DFT results

* ScFeLi₂O₄ [I4̄m2, #119]: r²SCAN+U r²SCAN+U fraction of the positive part of CTE(300 K) compensated by modes with γi < 0 0.00 %, lowest eigenvalue α_min of the thermal expansion tensor (r2SCAN+U, T = 300 K) 6.0 ppm/K, maximum directional thermal expansion coefficient at 300 K (r2SCAN+U) 35.6 ppm/K